rutile O₂Sn in P4₂/mnm, no. 136, Ni_{Sn}, charge -2, spin 1, about D2h symmetry, nucleus: Sn with 6 O at 2.01 to 2.09 Å, 3.68 Å from the atom with the most spin, mean of 4 alike by DD-PBE0 on HSE06 geometries -> spin density integrated over the atom's Voronoi cell 0.002 electrons